DD-RSH-CAM gives CGd2N2O2 (P-3m1, No. 164) a magnetic moment of 2.00 μB/atom.
PBEsol predicts that IrPdO4 (Cmmm) (+0.75% biaxial strain in the (001) plane) has a magnetic moment of 0.11 μB/atom.
LDA gives Au2CrIr (P4/mmm, No. 123) a magnetic moment of 0.80 μB/atom.
rev-vdW-DF2 gives GaNiO3 (P63/mmc, No. 194) a magnetic moment of 0.20 μB/atom.
HISS gives Ni2VPO7 (Cm) a magnetic moment of 0.36 μB/atom.
HSE06 predicts that Br2GdI (Cmcm, No. 63) has a magnetic moment of 1.75 μB/atom.
r2SCAN predicts that Co3CrTa6V2 (Immm, No. 71) (remark: doubtful) has a magnetic moment of 0.11 μB/atom.
HSE06 gives Ag2CoInPd (P3m1, No. 156) a magnetic moment of 0.43 μB/atom.